DFT results

Compound, Space group, System, Theory, Strain energy [meV/atom], σ_uniaxial (tensile > 0) [GPa]
MgZnO2, R-3m, "+1.6% uniaxial strain along [0001], other dimensions held", PBEsol, 1.930, 5.044